- bare W(110) versus amorphous Si3N4 with 4.3 NH2 and 4.3 NH per nm², initial uptake of WCl5 after the inhibitor aniline (100 Pa; a full layer wherever it stays), precursor at 10 Pa: transition-state theory on r²SCAN+rVV10 (no better than guessing on published processes) (remark: this method missed its lab check on sticking probabilities; first steps on ideal surfaces, not a film's selectivity; one patch of a glass that a learned potential made; the slab has a lower form; this approach missed its lab check on selectivity; uptake on W(110) may be too high) log10 of the ratio of the uptake rate on W(110) to that on Si₃N₄ at 250 °C 0.0, log10 of the ratio of the uptake rate on W(110) to that on Si₃N₄ at 400 °C 0.0, log10 of the ratio of the uptake rate on W(110) to that on Si₃N₄ at 550 °C 0.0